When a neutral native O interstitial in pyrochlore gadolinium iridate (calculated in a cell of 44 atoms) is calculated with GGA-PBEsol, the density of states within about 0.4 eV of the Fermi level is 0.418 states/eV per atom, the spin polarisation near the Fermi level is 1.38 %, the net spin moment of the cell is 55.91 μB and the largest spin moment on one atom is 6.843 μB.
When Mg7PdC4 (Fd-3m, #227) (pair in the far arrangement) is calculated with LDA (remark: doubtful: it includes the strain energy of another functional's geometry), the interaction energy of the pair (negative for attraction) is -0.908 eV.